First-principles data

Compound & Space group & System & Functional & Remark & Result \\
\hline
NbSnPtS6 & - & sheet & DFT-LDA & doubtful: it includes the strain energy of another functional's geometry & formation energy per atom -0.6 eV per atom \\
InGaAl₂N₄ & P222₁, No. 17 & neutral V_{Al} (site 2 of 2), 32-atom host supercell, chemical potentials taken from the elemental phases & PET-OMat-S+D3(BJ) (machine-learned potential) & - & E_form 9.4 eV \\
ZnBi (001) & Pbca, No. 61 & 8.3 Å thick film & DFT (PBE) & - & specific surface energy 0.2 J/m^2 \\
RbO (100) & Immm, No. 71 & 6.2 Å thick film & TPSS & doubtful: it includes the strain energy of another functional's geometry & specific surface energy 0.4 J/m^2 \\